When TaPd (Pm-3m) is calculated with DFT-LDA, the enthalpy of formation is 0.0 eV atom⁻¹.
We ran DFT (PBEsol) on CoGe2 (P42/mnm) and found that its V/N is 16 A^3/atom.
When Y4CoCuS2 (Amm2) is calculated with WC, the V/N is 20 A^3/atom.
We ran PET-OMat-S (machine-learned potential) on SiGe4 (R-3m) (4.5 GPa) and found that its V/N is 22 A^3/atom.
We ran PET-MAD-S 1.6 (machine-learned potential) on NaCdF3 (R3c) and found that its V/N is 14 A^3/atom.
When CaRhO (P4_2/mmc) is calculated with r2SCAN meta-GGA, the V/N is 16 A^3/atom.
We ran DFT (PBEsol) on ErSc2Ga4 (I4/mmm) (remark: doubtful) and found that its enthalpy of formation is -0.6 eV atom⁻¹.
We ran PET-OMat-S (machine-learned potential) on In2Au4SbAs (I4/mmm) and found that its V/N is 23 A^3/atom.
We ran r2SCAN meta-GGA on KLuS2 (R-3m) and found that its hole conductivity effective mass (directional harmonic mean) is 0.529 m₀, its Hill-averaged shear modulus GH is 33.39 GPa, its E_Hill is 81.92 GPa, its single-crystal elastic constant C11 is 104.7 GPa and its single-crystal elastic constant C12 is 26.19 GPa.
When NbIr8 (I4/mmm) is calculated with DFT (PBEsol), the V/N is 14 A^3/atom.
We ran optB88-vdW on K2MgCl2I2 (I4/mmm) (1 GPa) and found that its V/N is 30 A^3/atom.
When CdI2-type SnSe2 ((10-10) biaxial strain, ε = +0.75%) is calculated with CHGNet 0.3.0+D3(BJ) (machine-learned potential), the ΔE vs. the undeformed cell is 0.081 meV atom⁻¹ and the average in-plane stress (σxx + σyy)/2 (tensile > 0) is 0.092 GPa.
We ran r2SCAN meta-GGA on Ta2NbW8 (C2/m) (at 1.5 GPa) and found that its calculated band-gap energy is 0.0 eV.
When C7H8O2Te (P-1) (+0.75% uniaxial strain along [010]) is calculated with HSE06+D3, the lattice parameter a is 7.882 Å, the lattice constant b is 8.088 Å, the lattice constant c is 8.097 Å, the ρ_calc is 2.094 g/cc, the mean nearest-neighbor separation is 1.201 Å and the smallest first-neighbour distance of oxygen is 1.236 Å.
When Y3B (R-3m) (in the Y3C lattice) is calculated with DFT (PBEsol), the DOS near EF (about ±0.2 eV) is 1.611 states/eV per atom and the average Fermi velocity is 2.086 10⁵ m/s.
When Sc4PtNi2Ga (R-3m) is calculated with HSE12s, the DOS near EF (about ±0.2 eV) is 0.491 states/eV per atom.
When Al8P3Sb5 (P3m1) is calculated with PET-OMAD-S (machine-learned potential), the single-crystal elastic constant C44 is 25.86 GPa, the VRH Poisson's ratio is 0.293, the Vickers hardness (empirical model) is 4.367 GPa, the polycrystalline longitudinal sound velocity is 5.152 km/s, the aggregate shear-wave velocity VS is 2.788 km/s and the elastic Debye temperature θD is 314.3 K.
We ran SCAN on Bi4Ge3O12 (I4/mmm) (uniaxial [110] strain of +4.5%) and found that its E_onset (α = 10 μm⁻¹) is 4.007 eV, its reflectivity R(λ = 589 nm) is 19.64 %, its RI at 589 nm is 2.592, its absorption index k at 589 nm is 0.003, its RI at 193 nm is 2.415 and its absorption index k at 193 nm is 1.685. As measured, unstrained Bi4Ge3O12 (I-43d) has a refractive index of 2.15 (298 K).
When SrZrN2 (I-42d) (1.5 GPa) is calculated with HSE06 hybrid DFT, the change in cell volume is -2.130 %.
When K4Au2PBi (Amm2) is calculated with PET-OMAD-S (machine-learned potential) (remark: without LO-TO splitting), the maximum zone-center phonon frequency (no LO-TO splitting) is 309 cm⁻¹.
We ran HSE06+D3 on C2H9N4O4P (Cc) (at 2 GPa) (remark: doubtful) and found that its effective mass of electrons is 3.45 m₀.
We ran mBEEF on LaPdCuZn (R3m) (-1.5% biaxial strain in (0001), no Poisson relaxation) and found that its DOS near EF (about ±0.2 eV) is 0.561 states/eV per atom and its average Fermi velocity is 5.262 10⁵ m/s.
When Y2Mo2C3 (C2/m) is calculated with DFT (PBEsol), the enthalpy of formation is -0.4 eV atom⁻¹.
We ran AM05 on Mg3HfTi2Pd6 (Cmmm) and found that its calculated band-gap energy is 0.0 eV.